DFT results

calcium niobium oxynitride (Pmc2₁, #26) | r2SCAN (remark: signs depend on the cell's orientation) | r33 (ionic): 30.8 pm/V | r51 (ionic): 12.7 pm/V | r42 (ionic): 11.2 pm/V | r23 (ionic): 9.76 pm/V | r13 (ionic): 9.57 pm/V
Al₄As₄CdS (R3m, #160) | r2SCAN (remark: signs depend on the cell's orientation) | r33 (ionic): -0.57 pm/V | r22 (ionic): 0.34 pm/V | r51 (ionic): 0.06 pm/V | r13 (ionic): 0.20 pm/V
ordered BeGeAs₀.₅P₁.₅ (C2, #5) | r2SCAN (remark: signs depend on the cell's orientation) | r12 (ionic): 0.28 pm/V | r61 (ionic): 0.32 pm/V | r41 (ionic): -0.09 pm/V | r43 (ionic): -0.16 pm/V | r52 (ionic): -0.17 pm/V | r32 (ionic): -0.22 pm/V
AgAlGeSe₄ (I-4, #82) | r2SCAN and r2SCAN+rVV10 (remark: signs depend on the cell's orientation) | r41 (ionic): -1.47 pm/V | r63 (ionic): -0.71 pm/V | r51 (ionic): 0.46 pm/V | r13 (ionic): 0.16 pm/V